Computed values

RPBE + dilute-defect thermodynamics run on Al1 Pd1 (space group P213), 0.2 at.% excess Al (remark: the same calculation in r2SCAN missed its lab check on diffusion in compounds) finished: total effective activation energy Q for diffusion by Pd_i at 300 °C, sum of interstitial formation and migration terms = 4.44 eV